compound & symmetry & case & functional & ionization potential (IP) [eV] \\
\hline
mercury fluoride (HgF₂) & Fm3̄m & (110)-oriented surface, 3.9 Å thick film & HSE06 & 8.73 \\